Simulation summary

The initial uptake of tetrakis(dimethylamido)hafnium after the inhibitor (dimethylamino)trimethylsilane (100 Pa; a layer with a one-molecule gap in each cell wherever it stays, which leaves SiOCH with none) on bare W(110) versus methylated amorphous SiO₂ (SiOCH model) with 2.8 Si-CH₃ per nm² and 1.4 OH per nm² (precursor at 10 Pa) was studied in transition-state theory on optB88-vdW//r²SCAN+rVV10 (no better than guessing on published processes) (remark: r2SCAN+rVV10 missed its lab check on sticking probabilities; first steps on ideal surfaces, not a film's selectivity; one patch of a glass that a learned potential made; the slab may have a lower form; this approach missed its lab check on selectivity; uptake on SiOCH may be too high; uptake on W(110) may be too high), where its log10 of the uptake rate on W(110) over that on SiOCH (150 °C) equals 0.0, its log10 of the uptake rate on W(110) over that on SiOCH (250 °C) equals 0.0 and its log10 of the uptake rate on W(110) over that on SiOCH (350 °C) equals 0.0.